compound & space group & functional & energy of formation [eV/atom] \\
\hline
ordered Mg0.5Zn0.5O & No. 156 & PBEsol & -2.1 \\